r2SCAN gives a (01-12) slab of rhombohedral MnCo2Al4 in R-3m, no. 166 a γ_surf of 2.03 J m-2.
r2SCAN gives a (0001) slab of trigonal MgZnScAlS5 in P3m1, no. 156 (remark: may be polar) a γ_surf of 0.22 J m-2.
r²SCAN+rVV10 gives the (0001) surface of Cu2ReCl6 in P-31c a γ_surf of 0.14 J m-2.
r2SCAN gives a (0001) slab of hexagonal CrRu3 in P63/mmc, no. 194 a γ_surf of 2.45 J m-2.
r2SCAN gives a (11-20) slab of alpha-Ge3N4 (remark: may be polar) a γ_surf of 2.07 J m-2.
r2SCAN predicts that the (111) surface of V9InSn2 in Cmcm has a γ_surf of 1.92 J m-2.
r2SCAN gives a (10-2) slab of triclinic Nb2V4O9 in P1, no. 1 a γ_surf of 1.53 J m-2.
r²SCAN+rVV10 predicts that a (031) slab of orthorhombic Mg2(BO3)(OH) in Pnma, no. 62 (remark: may be polar) has a γ_surf of 1.29 J m-2.
r2SCAN gives a (102) slab of tetragonal MnFe2 in I4/mmm, no. 139 a γ_surf of 2.30 J m-2.
r2SCAN gives a (010) slab of monoclinic LiLa3HfTiO9 in P21/c, no. 14 a γ_surf of 1.21 J m-2.
r2SCAN predicts that a (101) slab of orthorhombic SiCN2 in Pmn21, no. 31 has a γ_surf of 0.75 J m-2.
r2SCAN gives a (211) slab of tetragonal Mn5BeB2 in I4/mcm, no. 140 a γ_surf of 2.56 J m-2.